RPBE run on CuPt₃Sn₄Te₄ (010) (space group P1), slab: large finished: oxygen adsorption energy calculated with the RPBE functional = 0.68 eV, RPBE adsorption energy of CO = -0.52 eV, RPBE adsorption energy difference ΔE_O − ΔE_CO = 1.20 eV
RPBE run on CoNi2 (space group R-3m), (0001) surface, slab: large finished: oxygen adsorption energy calculated with the RPBE functional = 0.54 eV
RPBE run on CoNi (0001) (space group R-3m), slab: large finished: oxygen adsorption energy calculated with the RPBE functional = 0.43 eV
RPBE run on AlLiPt₂ (111) (space group P4/mmm) finished: oxygen adsorption energy calculated with the RPBE functional = 0.11 eV, RPBE adsorption energy of CO = -1.03 eV, RPBE adsorption energy difference ΔE_O − ΔE_CO = 1.14 eV
RPBE run on GeLiPd₄Si (112) (space group P4/mmm) finished: oxygen adsorption energy calculated with the RPBE functional = 0.22 eV, RPBE adsorption energy of CO = -0.90 eV, RPBE adsorption energy difference ΔE_O − ΔE_CO = 1.12 eV
RPBE run on C₂N₂NaW₃ (0001) (space group R3m) finished: oxygen adsorption energy calculated with the RPBE functional = 0.71 eV
RPBE run on HMo₅TaTe₈ (001) (space group P-1) finished: oxygen adsorption energy calculated with the RPBE functional = -0.62 eV, carbon adsorption energy calculated with the RPBE functional = 3.42 eV, ΔE_C* − ΔE_O* (RPBE) = 4.04 eV
RPBE run on LiO₄Pd₃ (001) (space group Pmmm) finished: oxygen adsorption energy calculated with the RPBE functional = 3.51 eV, chlorine adsorption energy calculated with the RPBE functional = 0.32 eV, ΔE_O* − ΔE_Cl* (RPBE) = 3.19 eV
RPBE run on NaNi17CuIn36Sn5 (space group P1), (010) surface finished: oxygen adsorption energy calculated with the RPBE functional = 0.34 eV
RPBE run on Fe₂Pd₅Pt₂ (001) (space group C2/m), slab: large finished: oxygen adsorption energy calculated with the RPBE functional = 1.75 eV
RPBE run on Au₄Ta₃ (001) (space group I4/mmm), slab: large finished: oxygen adsorption energy calculated with the RPBE functional = 2.51 eV
RPBE run on Fe₃Ga₂ (001) (space group P4/mmm) finished: oxygen adsorption energy calculated with the RPBE functional = 0.60 eV